First-principles data

formula & symmetry & theory & remark & result \\
\hline
CaBi2O6 & P-31m & rVV10 & doubtful: it includes the strain energy of another functional's geometry & enthalpy of formation -1.46 eV atom⁻¹ \\
CuHg$_{2}$AlSeS$_{3}$ & Cm, #8 & DFT-LDA & doubtful: it includes the strain energy of another functional's geometry & CuHg$_{2}$AlS$_{4}$–CuHg$_{2}$AlSe$_{4}$ mixing energy (I$\bar{4}$2m endmembers as reference) 2.971 meV/atom \\